Within r2SCAN+rVV10, 3-atom Mg cluster on α-SiO2(101) (cristobalite) with a surface F density of 4.9 nm⁻² (lowest heaped or upright form) is found to have a shortest Mg-Mg distance within the cluster of 3.21 Å, a shortest distance to a surface F atom of 3.59 Å, a net Bader charge on the cluster of 0.07 e, a net Hirshfeld spin moment on the cluster of 0.0 μB and an adhesion energy against the free cluster frozen in this shape (positive if bound) of 0.10 eV.